Calculations on BaSr3Hf4O12 [P4/mmm] with DFT-PBEsol yield a shear modulus (Hill average) of 105.9 GPa, a Young's modulus (Hill average) of 264.4 GPa, an elastic constant C11 of 368.9 GPa, an elastic constant C12 of 79.33 GPa and an elastic constant C13 of 78.31 GPa.